First-principles data

Formula; Symmetry; Method; Result
Sr2Ca2Au3; R-3m; r2SCAN meta-GGA; maximum ρλ over the transport axes 21.0 ×10⁻¹⁶ Ω m²
YPd3Ga4; P4/mmm, #123; r2SCAN meta-GGA; maximum ρλ over the transport axes 15.4 ×10⁻¹⁶ Ω m²
Ca2CoRhSn4; Amm2, #38; r2SCAN meta-GGA; maximum ρλ over the transport axes 26.9 ×10⁻¹⁶ Ω m²
Mg4Bi; I4/m, #87; r2SCAN meta-GGA; maximum ρλ over the transport axes 14.5 ×10⁻¹⁶ Ω m²
Y2MgRh4Ga3; P-4m2, #115; r2SCAN meta-GGA; maximum ρλ over the transport axes 20.8 ×10⁻¹⁶ Ω m²
Fr3Te2Se2; P-1, #2; r²SCAN+rVV10; maximum ρλ over the transport axes 461 ×10⁻¹⁶ Ω m²
La3YAg4; P4/mmm, #123; r2SCAN meta-GGA; maximum ρλ over the transport axes 16.9 ×10⁻¹⁶ Ω m²
La8GaSb5; I-4, #82; r²SCAN+rVV10; maximum ρλ over the transport axes 38.3 ×10⁻¹⁶ Ω m²
Sr2Mg6Sn3; P-62m, #189; r2SCAN meta-GGA; maximum ρλ over the transport axes 72.5 ×10⁻¹⁶ Ω m²
LaRh2Ga2; P4/nmm; r2SCAN meta-GGA; maximum ρλ over the transport axes 32.1 ×10⁻¹⁶ Ω m²
Ag7Au3Sb; P3m1, #156; r2SCAN meta-GGA; maximum ρλ over the transport axes 20.2 ×10⁻¹⁶ Ω m²
Hf3Sn; P6_3/mmc, #194; r2SCAN meta-GGA; maximum ρλ over the transport axes 21.8 ×10⁻¹⁶ Ω m²
Ti4Ni2Pd3; C2/m, #12; r2SCAN meta-GGA; "maximum ρλ over the transport axes 18.6 ×10⁻¹⁶ Ω m²; transport spin polarisation -6 %"
EuPt2Si2; I4/mmm, #139; r2SCAN meta-GGA; maximum ρλ over the transport axes 24.0 ×10⁻¹⁶ Ω m²
Pd20Sb7; R-3, #148; r2SCAN meta-GGA; maximum ρλ over the transport axes 30.7 ×10⁻¹⁶ Ω m²
Y2Sc; R3m; r2SCAN meta-GGA; "maximum ρλ over the transport axes 66.0 ×10⁻¹⁶ Ω m²; transport spin polarisation -9 %"
Ti6Ni5Cu; P-1, #2; r2SCAN meta-GGA; maximum ρλ over the transport axes 37.7 ×10⁻¹⁶ Ω m²
Ti3Au2Al; P4/mmm, #123; r2SCAN meta-GGA; "maximum ρλ over the transport axes 27.6 ×10⁻¹⁶ Ω m²; transport spin polarisation -4 %"
Ra2YCr3O8; P4/mmm, #123; r²SCAN+U; "maximum ρλ over the transport axes 732 ×10⁻¹⁶ Ω m²; transport spin polarisation 43 %"
Ni4PdPt; Pmmm, #47; r2SCAN meta-GGA; "maximum ρλ over the transport axes 7.83 ×10⁻¹⁶ Ω m²; transport spin polarisation 35 %"
Y3Pd4Si4; Immm, #71; r2SCAN meta-GGA; maximum ρλ over the transport axes 20.8 ×10⁻¹⁶ Ω m²
Ba3Pt2Sb3; Cmcm, #63; r²SCAN+rVV10; maximum ρλ over the transport axes 64.8 ×10⁻¹⁶ Ω m²
La6CoPd2; P2_1/c, #14; r2SCAN meta-GGA; "maximum ρλ over the transport axes 40.5 ×10⁻¹⁶ Ω m²; transport spin polarisation 0.0 %"
Mg5In; Cmmm, #65; r2SCAN meta-GGA; maximum ρλ over the transport axes 10.7 ×10⁻¹⁶ Ω m²
YRu2SiC; Cmcm; r2SCAN meta-GGA; maximum ρλ over the transport axes 23.5 ×10⁻¹⁶ Ω m²
ZrPd6Au; P4/mmm, #123; r2SCAN meta-GGA; maximum ρλ over the transport axes 17.2 ×10⁻¹⁶ Ω m²
CaMgCuAl; C2/m, #12; r2SCAN meta-GGA; maximum ρλ over the transport axes 18.8 ×10⁻¹⁶ Ω m²
Ca5Y3Se8; R-3m, #166; r²SCAN+rVV10; maximum ρλ over the transport axes 26.5 ×10⁻¹⁶ Ω m²
La3Fe2Cu2Si4; Immm; r2SCAN meta-GGA; maximum ρλ over the transport axes 54.2 ×10⁻¹⁶ Ω m²
SrNi3Sn2; C2/m, #12; r2SCAN meta-GGA; maximum ρλ over the transport axes 37.4 ×10⁻¹⁶ Ω m²
SrAg5Al7; Imm2, #44; r2SCAN meta-GGA; maximum ρλ over the transport axes 21.5 ×10⁻¹⁶ Ω m²
AuSn; Fddd, #70; r2SCAN meta-GGA; maximum ρλ over the transport axes 9.60 ×10⁻¹⁶ Ω m²